DFT results

## gaseous MoOBrCl3
ωB97X-D3(BJ) results
μ_tot: 0.14 D

## diamond cubic Si [Fd-3m], substitutional antimony impurity next to a substitutional platinum impurity (Sb_Si–Pt_Si), total magnetic moment 0 μB for q = +1 and 1 μB for q = 0
HISS results
remark: from an extrapolated curve; such barriers missed their lab check, and real ones can be far lower
classical activation energy for electron capture at charge +1, from the CC diagram: 0.61 eV
classical hole capture barrier at charge 0 from the configuration coordinate diagram: 0.36 eV

## M-phase (P21/c) Hf₀.₅Zr₀.₅O₂ (001) film with 6 layers of metal ions and vacuum on both sides, layer-ordered Hf/Zr, (2×1) surface cell, no adsorbates, 1 Mg on Hf sites with 1 O vacancy per 53 Å² cell, dopants one cation layer below the surface on the face with the lower pre-doping vacuum level
one-shot HSE06 on r2SCAN+rVV10 orbitals and geometries results
remark: the same calculation in r2SCAN+rVV10 missed its lab check
segregation energy relative to the film centre, negative if favourable: -0.691 eV per Mg

## transition state in the aqueous oxidation of the Ge-H bond of Ge(GeH3)(SiH3)2-H (a cluster model of SiGe) by HO2⁻, 3 further explicit waters, etchant at 1 mol/L, one-step oxidation; at this point: Ge-O forms, H-O forms, Ge-H breaks and O-O breaks
B3LYP-D4/C-PCM results
Ge–H distance to the leaving group: 1.667 Å
absolute value of the imaginary frequency: 771 cm⁻¹
interatomic distance r(Ge-O) for the developing bond: 2.788 Å
angle of the bond being formed to the leaving-group bond: 17 degrees